1. trigonal O2Se4SnZr2 (P-3m1, #164): r2SCAN+rVV10 volume 20.9 Å^3/atom
2. Y3Ni2PtAl3 (P-62m): r2SCAN magnetization M 0.00 μB/atom
3. cubic Au4In5Y3 (P-43m, #215): r2SCAN crystal density 8.99 g cm⁻³, cohesive energy of the solid 3.83 eV per atom, DOS at the Fermi level 0.65 per eV per atom
4. monoclinic B10Nd3Re2 (P2/m, #10): PBE (remark: 4f moments left out) magnetization M 0.00 μB/atom